{"formula": "rhombohedral boron nitride", "case": "two-dimensional structure, 5L", "experimental value": "BN (cubic, F-43m): electron affinity = -0.3 eV", "xc": "rev-vdW-DF2", "remark": "doubtful", "conduction band minimum below the vacuum level [eV]": 1.62}
{"formula": "trigonal InAl2Sb3(11-20) slab", "sg": "P3m1", "case": "slab thickness = 6.7 Å", "xc": "PBE0@PBE", "computed energy gap [eV]": 1.29}
{"formula": "monoclinic MgCdHgO3", "sg": "Cm", "xc": "r²SCAN", "ΔHf [eV per atom]": -1.42}
{"formula": "TiTaCoAl3", "sg": "Amm2", "case": "(010) surface, 7.5 Å film", "xc": "LDA", "total magnetic moment per atom [μB per atom]": 0.00}
{"formula": "rhombohedral Au2CdHfSn2(11-20) slab", "sg": "R3m", "case": "slab thickness = 4.6 Å", "xc": "GGA-PBE", "remark": "doubtful", "electronic DOS in a window of about ±0.2 eV centered on the Fermi energy [states/eV per atom]": 0.440}
{"formula": "orthorhombic AgCuAl(100) slab", "sg": "Imm2", "case": "slab thickness = 4.5 Å", "xc": "LDA", "remark": "doubtful: it includes the strain energy of another functional's geometry", "surface formation energy [J/m2]": 1.61}
{"formula": "wurtzite ZnS", "sg": "P63mc", "case": "(11-20) surface, 5.7 Å film", "experimental value": "bulk ZnS (2H, P63mc): band gap = 3.91 eV (2 K, gap at Gamma)", "xc": "LDA", "computed energy gap [eV]": 2.67}
{"formula": "orthorhombic LaNi2Si2", "sg": "Fmmm", "xc": "GGA-PBEsol", "computed energy gap [eV]": 0.00}
{"formula": "marcasite-type RuTe2", "sg": "Pnnm", "case": "Fe substituting for Ru, 1 in 8", "experimental value": "undoped RuTe2 (phase not stated): band gap = 0.25 eV", "xc": "WC", "remark": "doubtful", "computed maximum gap around the Fermi energy [eV]": 0.208, "computed gap between the highest occupied and lowest unoccupied levels [eV]": 0.208}
{"formula": "trigonal cobaltous iodide", "sg": "P-3m1", "case": "two-dimensional structure, 4L", "xc": "LDA (VWN)", "computed energy gap [eV]": 0.00}
{"formula": "trigonal SnSi5", "sg": "P-3m1", "case": "boron-for-silicon substitution (BSi) (site 4 of 5), 1 of 30 replaced", "xc": "GGA-PBEsol", "electronic DOS in a window of about ±0.4 eV centered on the Fermi energy [states/eV per atom]": 0.086}
{"formula": "tetragonal ordered Hf0.75Zr0.25O2", "sg": "I-42m", "xc": "SCAN", "computed maximum gap around the Fermi energy [eV]": 4.980, "computed gap between the highest occupied and lowest unoccupied levels [eV]": 4.980}
{"formula": "spinel SiGe2N4", "xc": "GGA-PBE", "mass density [g/cm^3]": 5.652, "mean nearest-neighbour (NN) spacing [Å]": 1.867, "a [Å]": 8.139, "average bond length from Ge to its 4 closest atoms [Å]": 2.007, "average bond length from Si to its 4 closest atoms [Å]": 1.811}
{"formula": "C14 HfAl2", "sg": "P63/mmc", "case": "Sc substituting for Hf, 1 in 12", "xc": "GGA-PBEsol", "electronic DOS in a window of about ±0.4 eV centered on the Fermi energy [states/eV per atom]": 0.378}
{"formula": "hexagonal LaAgO2", "sg": "P63/mmc", "xc": "HSEsol", "computed energy gap [eV]": 4.15}
{"formula": "trigonal ordered In0.25Al0.75P", "sg": "P3m1", "case": "neutral indium-site vacancy (VIn), 32-atom cell, chemical potentials of the pure elements", "xc": "LDA", "remark": "doubtful: it includes the strain energy of another functional's geometry", "E_form [eV]": 4.11}
{"formula": "MgZn5S3Se3", "sg": "P3m1", "case": "neutral Zn vacancy (site 4 of 5), 36-atom cell", "xc": "r2SCAN+D3(BJ)", "remark": "doubtful: the moment doesn't fit the electron count, so bands are partly filled on this k-mesh", "total spin magnetic moment of the cell [Bohr magnetons]": 0.717, "maximum local spin moment [Bohr magnetons]": 0.068}
{"formula": "zircon-type yttrium vanadate", "experimental value": "optical gap = 4.0 eV (approximate absorption edge)", "xc": "rSCAN", "computed maximum gap around the Fermi energy [eV]": 3.311, "computed gap between the highest occupied and lowest unoccupied levels [eV]": 3.311}
{"formula": "tetragonal Nb2Ti2C3N", "sg": "I4/mmm", "xc": "r²SCAN", "volume [Å3/atom]": 10.6}
{"formula": "C49 hafnium disilicide", "sg": "Cmcm", "case": "neutral oxygen interstitial (O_i), 30 atoms per supercell", "xc": "LAK", "electronic DOS in a window of about ±0.4 eV centered on the Fermi energy [states/eV per atom]": 0.225}
{"formula": "wurtzite HgS", "sg": "P63mc", "case": "(11-20) surface, 8.3 Å film", "xc": "rSCAN", "conduction band minimum below the vacuum level [eV]": 4.75}
{"formula": "W2MoCrN4", "sg": "Cm", "xc": "GGA-PBE", "electronic DOS in a window of about ±0.2 eV centered on the Fermi energy [states/eV per atom]": 0.564, "spin polarisation of the electronic states near the Fermi level [%]": 21.15, "maximum local spin moment [Bohr magnetons]": 1.592}
{"formula": "hexagonal NaBi3", "sg": "P63/mmc", "case": "neutral sodium-site vacancy (VNa), 24 atoms per supercell", "xc": "GGA-PBEsol", "electronic DOS in a window of about ±0.4 eV centered on the Fermi energy [states/eV per atom]": 0.414}
{"formula": "Al2GeSiO7", "sg": "Cm", "case": "F substituting for O (site 5 of 5), 3.57% F", "xc": "GGA-PBEsol", "total spin magnetic moment of the cell [Bohr magnetons]": 1}